DFT-HSE06 predicts that 21H-SiC (space group P3m1) has an a of 3.074 Å, a c-axis lattice parameter of 52.77 Å, a density of 3.238 g cm⁻³, an average nearest-neighbor distance of 1.882 Å, a shortest C–X distance (X in the first shell) of 1.881 Å and a maximum first-shell bond length around carbon of 1.890 Å. In experiments on SiC (P3m1), a = 3.079, c = 47.85 Å (19H). In experiments on SiC (4H, P63mc), the density is 3.235 g/cm³. r2SCAN+rVV10 gives HfPt3Se5Te3 (space group P3m1, No. 156) an a of 3.825 Å, a c-axis lattice parameter of 22.43 Å, a density of 9.002 g cm⁻³ and an average nearest-neighbor distance of 2.629 Å.